At the r2SCAN meta-GGA level, Ba4Nb2TcO12 [R3m] shows a nearest neighbours (Tc–O) of 1.80 Å, a nearest neighbours (Nb–O) of 1.85 Å and a nearest neighbours (Ba–O) of 2.75 Å.
According to r2SCAN meta-GGA, Pd2MgCa [P4/mmm] has a nearest neighbours (Mg–Pd) of 2.76 Å and a nearest neighbours (Ca–Pd) of 3.03 Å.
At the r2SCAN meta-GGA level, CuCa3 [P4/mmm] shows a nearest neighbours (Ca–Cu) of 3.09 Å and a nearest neighbours (Ca–Ca) of 3.41 Å.
According to r2SCAN+rVV10, C30H26MnN4O4S2 [P-1] has a nearest neighbours (N–Mn) of 2.12 Å.
At the r2SCAN+rVV10 level, TbCaCsBr6 [P-31c] shows a nearest neighbours (Tb–Br) of 2.81 Å, a nearest neighbours (Ca–Br) of 2.88 Å and a nearest neighbours (Cs–Br) of 3.56 Å.
According to r2SCAN meta-GGA, Y5Ca [Amm2] has a nearest neighbours (Y–Y) of 3.60 Å and a nearest neighbours (Ca–Y) of 3.65 Å.
At the r2SCAN+rVV10 level, C14H20N6O8S2Zn [P-1] shows a nearest neighbours (O–H) of 0.98 Å, a nearest neighbours (C–H) of 1.08 Å, a nearest neighbours (C–N) of 1.30 Å, a nearest neighbours (C–O) of 1.35 Å, a nearest neighbours (C–C) of 1.38 Å and a nearest neighbours (C–S) of 1.68 Å.
At the r2SCAN+rVV10 level, UFrSe2 [P6_3/mmc] shows a nearest neighbours (U–Se) of 2.97 Å and a nearest neighbours (Fr–Se) of 3.65 Å.
At the r2SCAN meta-GGA level, Au4AgCuPd2 [P4/mmm] shows a nearest neighbours (Cu–Au) of 2.76 Å, a nearest neighbours (Pd–Au) of 2.76 Å and a nearest neighbours (Ag–Au) of 2.86 Å.
At the r2SCAN meta-GGA level, Ti4Nd2Ba6O17 [P6_3/mmc] shows a nearest neighbours (Ti–O) of 1.77 Å, a nearest neighbours (Nd–O) of 2.30 Å and a nearest neighbours (Ba–O) of 2.48 Å.
At the r2SCAN+rVV10 level, Tl2Ag2HfSe4 [C2/m] shows a nearest neighbours (Ag–Se) of 2.59 Å, a nearest neighbours (Hf–Se) of 2.72 Å and a nearest neighbours (Tl–Se) of 3.24 Å.
According to r2SCAN meta-GGA, In2RuLa4 [P2_1/m] has a nearest neighbours (La–Ru) of 2.47 Å, a nearest neighbours (Ru–In) of 2.81 Å and a nearest neighbours (In–In) of 3.08 Å.
According to r2SCAN meta-GGA, Cu2Pd5Hf [I4/mmm] has a nearest neighbours (Pd–Cu) of 2.60 Å, a nearest neighbours (Hf–Pd) of 2.78 Å and a nearest neighbours (Pd–Pd) of 2.78 Å.
According to r2SCAN meta-GGA, RhNiNb2 [I4/mmm] has a nearest neighbours (Nb–Ni) of 2.75 Å and a nearest neighbours (Nb–Rh) of 2.75 Å.
According to r2SCAN+rVV10, Hg2TeS [R3m] has a nearest neighbours (Hg–S) of 2.53 Å and a nearest neighbours (Hg–Te) of 2.78 Å.
At the r2SCAN+rVV10 level, Bi3GaBa2 [Pmm2] shows a nearest neighbours (Ga–Bi) of 2.79 Å, a nearest neighbours (Bi–Bi) of 3.13 Å and a nearest neighbours (Ba–Bi) of 3.66 Å.